First-principles data

Si segregated at the Σ9 (114)[1-10] symmetric tilt grain boundary in fcc Rh, one solute atom per 1.23 nm²; DFT (PBEsol) (remark: the same calculation in r2SCAN missed its lab check); segregation energy at the preferred site with respect to the substitutional position in bulk Rh (negative = exothermic): -0.42 eV